1. triclinic ordered Rb₀.₅K₀.₅IBr₂ (P-1): r2SCAN+rVV10 magnetization M 0.00 Bohr magnetons per atom
2. tetragonal Li₂ZnGeTe₄ (I-4): r2SCAN+rVV10 magnetization M 0.00 Bohr magnetons per atom
3. cubic Na₂CdBi (Fm-3m): r²SCAN magnetization M 0.00 Bohr magnetons per atom
4. hexagonal Rh₂PbBi (P-6m2): r²SCAN magnetization M 0.00 Bohr magnetons per atom
5. monoclinic C₂H₁₂B₁₀ (C2/m): r2SCAN+rVV10 magnetization M 0.00 Bohr magnetons per atom
6. triclinic La₅LuF₁₈ (P1): PBEsol magnetization M 0.00 Bohr magnetons per atom
7. cubic Li₂PtSn (F-43m): PBE magnetization M 0.00 Bohr magnetons per atom
8. orthorhombic ScMo₂B₄ (Immm): PBEsol magnetization M 0.00 Bohr magnetons per atom
9. orthorhombic SbSeI (antimony selenide iodide) (Pmn2₁): optB86b-vdW magnetization M 0.00 Bohr magnetons per atom
10. tetragonal AcSbTe₃S (P4/nmm): r2SCAN+rVV10 magnetization M 0.00 Bohr magnetons per atom
11. hexagonal CaNi₂Al₃ (P6/mmm): PBEsol magnetization M 0.00 Bohr magnetons per atom
12. tetragonal NaCuH₃ (I4/mmm): r²SCAN magnetization M 0.00 Bohr magnetons per atom